Simulation summary

- PdAuSnSb, (11-20) thin film, ca. 8 Å thick, outermost tin exchanged for lead: r²SCAN density of states within about 0.2 eV of the Fermi level 0.424 states/eV per atom
- HfAsP [P4/nmm], (100) surface, 7.2 Å film: r2SCAN+SOC (remark: doubtful) density of states within about 0.2 eV of the Fermi level 0.498 states/eV per atom
- orthorhombic AuGa(100) [Pnma], 6.1 Å thick layer: PBEsol+D3 density of states within about 0.2 eV of the Fermi level 0.362 states/eV per atom
- TiW3 [Fm-3m]: HSE06 density of states within about 0.2 eV of the Fermi level 0.672 states/eV per atom, mean Fermi velocity 6.750 10⁵ m/s
- Zr2Ru3PdSi3 [Amm2]: HSE12 density of states within about 0.2 eV of the Fermi level 0.417 states/eV per atom
- MoAs2 [C2/m], (010) surface, 4.9 Å film: GAM density of states within about 0.2 eV of the Fermi level 0.670 states/eV per atom
- Ni3Ge2 [R-3m], (0001) surface, 6.1 Å film: r2SCAN+rVV10 density of states within about 0.2 eV of the Fermi level 0.652 states/eV per atom
- tetragonal PdZn<sub>3</sub>(100) [I4/mmm], 3.8 Å thick layer: PBEsol (remark: doubtful) density of states within about 0.2 eV of the Fermi level 0.415 states/eV per atom
- PdAg<sub>3</sub>, (100) thin film, ~12 Å thick ({0001} of the parent hexagonal lattice): r²SCAN density of states within about 0.2 eV of the Fermi level 0.256 states/eV per atom
- orthorhombic Sc<sub>2</sub>Ag<sub>3</sub>Ga<sub>2</sub> [Cmmm]: HISS density of states within about 0.2 eV of the Fermi level 0.438 states/eV per atom
- tetragonal AgCu<sub>3</sub>(001) [P4/nmm], 13.7 Å thick layer: r²SCAN density of states within about 0.2 eV of the Fermi level 0.271 states/eV per atom
- PtAg, (10-11) thin film, ~9 Å slab cut parallel to the {20-21} planes of the hexagonal parent structure: HSE06 density of states within about 0.2 eV of the Fermi level 0.568 states/eV per atom
- Ba<sub>4</sub>Mg<sub>5</sub>Y, (110) thin film, slab thickness of about 12 Å, surface indexed in the ordered cell: vdW-DF2 density of states within about 0.2 eV of the Fermi level 1.133 states/eV per atom
- orthorhombic W<sub>3</sub>CrB<sub>4</sub>(100) [Imm2], 7.7 Å thick layer: rev-vdW-DF2 density of states within about 0.2 eV of the Fermi level 0.678 states/eV per atom
- cubic ScPtSn(110) [F-43m], 6.7 Å thick layer: PBEsol density of states within about 0.2 eV of the Fermi level 0.925 states/eV per atom
- IrB2 [Pmmn]: LDA density of states within about 0.2 eV of the Fermi level 0.271 states/eV per atom
- tetragonal CaRhGeSi<sub>2</sub> [I4mm]: SCAN+rVV10 density of states within about 0.2 eV of the Fermi level 0.377 states/eV per atom
- trigonal BaLaZn<sub>2</sub>Si<sub>2</sub> [P-3m1]: TM density of states within about 0.2 eV of the Fermi level 0.613 states/eV per atom
- tetragonal SrTaIr<sub>2</sub>Al [I-4m2]: PBEsol density of states within about 0.2 eV of the Fermi level 0.775 states/eV per atom, shear modulus (Hill average) 40.05 GPa, Young's modulus (Hill average) 109.6 GPa, elastic constant C11 177.1 GPa, elastic constant C12 116.0 GPa, elastic constant C13 116.1 GPa
- monoclinic Hf<sub>2</sub>CuGe(010) [P2<sub>1</sub>/m], 3.7 Å thick layer: SCAN+rVV10 density of states within about 0.2 eV of the Fermi level 1.102 states/eV per atom
- Au<sub>3</sub>Ag<sub>6</sub>In<sub>2</sub>, (001) thin film, approximately 10 Å thick, indexed in the ordered unit cell, with Bi on the outermost Ag sites: HSE06 (remark: doubtful) density of states within about 0.2 eV of the Fermi level 0.229 states/eV per atom
- hexagonal Ti<sub>3</sub>AsSe<sub>3</sub>(11-20) [P6<sub>3</sub>/m], 9.8 Å thick layer: PBEsol density of states within about 0.2 eV of the Fermi level 0.674 states/eV per atom
- alpha-Sr<sub>2</sub>VO<sub>4</sub>(100) [I4/mmm], 9.4 Å thick layer: HSE12s density of states within about 0.2 eV of the Fermi level 0.055 states/eV per atom, spin polarisation near the Fermi level 100 %, largest spin moment on one atom 0.978 μB
- tetragonal ScTi<sub>4</sub>Ir<sub>5</sub>(110) [P4/mmm], 8.3 Å thick layer: PBEsol (remark: doubtful) density of states within about 0.2 eV of the Fermi level 0.752 states/eV per atom
- orthorhombic Ta<sub>2</sub>NbAsP<sub>2</sub>(010) [Amm2], 14.9 Å thick layer: r2SCAN+D3(BJ)-ATM density of states within about 0.2 eV of the Fermi level 0.286 states/eV per atom
- CoPt<sub>2</sub>O<sub>6</sub>, (10-10) thin film, approximately 13 Å thick, indexed in the ordered unit cell, with Se on the outermost O sites: PBEsol density of states within about 0.2 eV of the Fermi level 0.637 states/eV per atom, spin polarisation near the Fermi level -25.30 %, largest spin moment on one atom 2.575 μB
- PdNi4 [C2/m], (001) surface, 15.9 Å film: PBEsol density of states within about 0.2 eV of the Fermi level 1.704 states/eV per atom, spin polarisation near the Fermi level -80.10 %, largest spin moment on one atom 0.787 μB
- orthorhombic Y<sub>2</sub>InN(001) [Cmcm], 7.2 Å thick layer: r²SCAN density of states within about 0.2 eV of the Fermi level 0.602 states/eV per atom
- W2C [P-31m]: HSE06 density of states within about 0.2 eV of the Fermi level 0.455 states/eV per atom
- monoclinic Pd<sub>8</sub>Cu<sub>2</sub>In(100) [C2/m], 13.2 Å thick layer: r²SCAN (remark: doubtful) density of states within about 0.2 eV of the Fermi level 0.826 states/eV per atom
- orthorhombic MnAl<sub>2</sub>Ge(001) [Cmcm], 3.9 Å thick layer: LDA density of states within about 0.2 eV of the Fermi level 0.469 states/eV per atom, spin polarisation near the Fermi level -52.09 %, largest spin moment on one atom 0.802 μB
- orthorhombic Rb<sub>2</sub>TiF<sub>5</sub>(010) [Immm], 6.3 Å thick layer: LDA density of states within about 0.2 eV of the Fermi level 0.531 states/eV per atom, spin polarisation near the Fermi level 89.18 %, largest spin moment on one atom 0.843 μB